DFT results

Q: What does PET-OMat-S (machine-learned potential) give for Ir1 Ni1 Pt1 V1 (Pmmm)?
A: The volume per atom is 13.5 Å3/atom.

Q: What does MACE-MPA-0 (machine-learned potential) give for As2 La1 Ti1 (R-3m)?
A: The volume per atom is 22.6 Å3/atom.